Vacancy-mediated migration of indium in cubic RuSi [Pm-3m] (on Si's site, paired with a vacancy of Si) was studied in RPBE on r²SCAN geometries (remark: not checked against measurements; activation energies built on it missed their lab check), where its barrier to long-range 3D migration equals 2.09 eV and its E_saddle,max (solute hops) − E_min (solute–vacancy pair) equals 2.09 eV.